DFT results

We ran DFT-PBEsol on Si2CGe (Cm, monoclinic) and found that its DOS near E_F (about ±0.2 eV) is 0.135 states/eV per atom.